## orthorhombic SrNiZn2 (space group Cmcm, no. 63)
r²SCAN results
imaginary part of the dielectric constant due to interband transitions at 0.5 eV: 65
imaginary part of the dielectric constant due to interband transitions at 0.75 eV: 33
imaginary part of the dielectric constant due to interband transitions at 1 eV: 32
imaginary part of the dielectric constant due to interband transitions at 1.25 eV: 20
imaginary part of the dielectric constant due to interband transitions at 1.5 eV: 16
imaginary part of the dielectric constant due to interband transitions at 2 eV: 12

## NdMgCu4 (space group F-43m)
r²SCAN results
imaginary part of the dielectric constant due to interband transitions at 0.5 eV: 77
imaginary part of the dielectric constant due to interband transitions at 0.75 eV: 64
imaginary part of the dielectric constant due to interband transitions at 1 eV: 44
imaginary part of the dielectric constant due to interband transitions at 1.25 eV: 35
imaginary part of the dielectric constant due to interband transitions at 1.5 eV: 31
imaginary part of the dielectric constant due to interband transitions at 2 eV: 16

## Hf4Rh7Sn6 (space group Im-3m)
r²SCAN results
imaginary part of the dielectric constant due to interband transitions at 3 eV: 16
imaginary part of the dielectric constant due to interband transitions at 5 eV: 10

## monoclinic Ca3Ag4Zn4 (space group C2/m, no. 12)
r²SCAN results
imaginary part of the dielectric constant due to interband transitions at 0.5 eV: 112
imaginary part of the dielectric constant due to interband transitions at 0.75 eV: 58
imaginary part of the dielectric constant due to interband transitions at 1 eV: 32
imaginary part of the dielectric constant due to interband transitions at 1.25 eV: 23
imaginary part of the dielectric constant due to interband transitions at 1.5 eV: 15
imaginary part of the dielectric constant due to interband transitions at 2 eV: 7.4

## Sr5YSe6 (space group C2/m)
r2SCAN+rVV10 results
imaginary part of the dielectric constant due to interband transitions at 0.5 eV: 1.3
imaginary part of the dielectric constant due to interband transitions at 0.75 eV: 0.31
imaginary part of the dielectric constant due to interband transitions at 1 eV: 0.08
imaginary part of the dielectric constant due to interband transitions at 1.25 eV: 0.12
imaginary part of the dielectric constant due to interband transitions at 1.5 eV: 0.22
imaginary part of the dielectric constant due to interband transitions at 2 eV: 0.24

## Rh6In5Al (space group Cmmm)
r²SCAN results
imaginary part of the dielectric constant due to interband transitions at 0.5 eV: 19
imaginary part of the dielectric constant due to interband transitions at 0.75 eV: 23
imaginary part of the dielectric constant due to interband transitions at 1 eV: 20
imaginary part of the dielectric constant due to interband transitions at 1.25 eV: 18
imaginary part of the dielectric constant due to interband transitions at 1.5 eV: 16
imaginary part of the dielectric constant due to interband transitions at 2 eV: 16

## orthorhombic HfCu3 (space group Pmmn, no. 59)
r²SCAN results
imaginary part of the dielectric constant due to interband transitions at 3 eV: 14
imaginary part of the dielectric constant due to interband transitions at 5 eV: 9.9

## monoclinic Ag5Ga7 (space group C2/m, no. 12)
r²SCAN results
imaginary part of the dielectric constant due to interband transitions at 3 eV: 9.8
imaginary part of the dielectric constant due to interband transitions at 5 eV: 3.1

## orthorhombic Nb3VRu2 (space group Cmmm, no. 65)
r²SCAN results
imaginary part of the dielectric constant due to interband transitions at 0.5 eV: 66
imaginary part of the dielectric constant due to interband transitions at 0.75 eV: 60
imaginary part of the dielectric constant due to interband transitions at 1 eV: 54
imaginary part of the dielectric constant due to interband transitions at 1.25 eV: 53
imaginary part of the dielectric constant due to interband transitions at 1.5 eV: 43
imaginary part of the dielectric constant due to interband transitions at 2 eV: 38

## tetragonal Ba2Zn3Ga5 (space group P-4m2, no. 115)
r²SCAN results
imaginary part of the dielectric constant due to interband transitions at 3 eV: 15
imaginary part of the dielectric constant due to interband transitions at 5 eV: 5.7

## cubic Sc11Ru4 (space group Fm-3m, no. 225)
r²SCAN results
imaginary part of the dielectric constant due to interband transitions at 0.5 eV: 86
imaginary part of the dielectric constant due to interband transitions at 0.75 eV: 40
imaginary part of the dielectric constant due to interband transitions at 1 eV: 22
imaginary part of the dielectric constant due to interband transitions at 1.25 eV: 19
imaginary part of the dielectric constant due to interband transitions at 1.5 eV: 16
imaginary part of the dielectric constant due to interband transitions at 2 eV: 21

## orthorhombic V5Ru6Ir (space group Immm, no. 71)
r²SCAN results
imaginary part of the dielectric constant due to interband transitions at 0.5 eV: 68
imaginary part of the dielectric constant due to interband transitions at 0.75 eV: 61
imaginary part of the dielectric constant due to interband transitions at 1 eV: 53
imaginary part of the dielectric constant due to interband transitions at 1.25 eV: 48
imaginary part of the dielectric constant due to interband transitions at 1.5 eV: 50
imaginary part of the dielectric constant due to interband transitions at 2 eV: 50

## tetragonal ErZn12 (space group I4/mmm, no. 139)
r²SCAN results
imaginary part of the dielectric constant due to interband transitions at 3 eV: 19
imaginary part of the dielectric constant due to interband transitions at 5 eV: 4.5

## tetragonal RuCu2Al3 (space group P4/mmm, no. 123)
r²SCAN results
imaginary part of the dielectric constant due to interband transitions at 3 eV: 16
imaginary part of the dielectric constant due to interband transitions at 5 eV: 9.8

## cubic NiGaGe (space group F-43m, no. 216)
r²SCAN results
imaginary part of the dielectric constant due to interband transitions at 3 eV: 15
imaginary part of the dielectric constant due to interband transitions at 5 eV: 10

## orthorhombic Pd4CuSb (space group Cmmm, no. 65)
r²SCAN results
imaginary part of the dielectric constant due to interband transitions at 0.5 eV: 59
imaginary part of the dielectric constant due to interband transitions at 0.75 eV: 30
imaginary part of the dielectric constant due to interband transitions at 1 eV: 21
imaginary part of the dielectric constant due to interband transitions at 1.25 eV: 20
imaginary part of the dielectric constant due to interband transitions at 1.5 eV: 18
imaginary part of the dielectric constant due to interband transitions at 2 eV: 14